Simulation summary

Formula	Space group	Case	Method	Result
C5H3IN2O2	No. 1	at a pressure of 4 GPa	rVV10	median optical transition energy E_med 4.084 eV
Lu2Pt2O7	No. 227	-	mTASK	median optical transition energy E_med 6.172 eV
SbSBr	No. 156	-	DFT (r2SCAN)	median optical transition energy E_med 4.231 eV
Pb5SnS3Te3	No. 156	-	DFT-PBEsol	median optical transition energy E_med 1.996 eV
Sr2TeI2	No. 164	-	HSE06+BSE	median optical transition energy E_med 5.574 eV
Ba2CuInO3S	P4/nmm	+3% shear strain between [110] and [001]	MN15	median optical transition energy E_med 9.692 eV
YbFCl	No. 129	at a pressure of 3 GPa	hybrid DFT (HSE06)	median optical transition energy E_med 12.47 eV
Ca4TeSF4	No. 65	-	DFT (r2SCAN)	median optical transition energy E_med 6.346 eV
BiAsSb2S3Te3	Pm	-	r2SCAN+D3(BJ)	median optical transition energy E_med 2.254 eV
HgCN2	No. 14	(001) in-plane biaxial strain of -1%	rev-vdW-DF2	median optical transition energy E_med 5.878 eV; strain energy 0.838 meV/atom; mean in-plane stress σ∥ (positive = tensile) -0.795 GPa
LiNbCoAl	No. 216	uniaxially strained by -2.4% along [110], zero transverse strain	DFT (r2SCAN)	median optical transition energy E_med 2.380 eV; strain energy 7.155 meV/atom; uniaxial stress (tension positive) -7.685 GPa
orthorhombic PbO	-	-	DFT (LDA)	median optical transition energy E_med 4.663 eV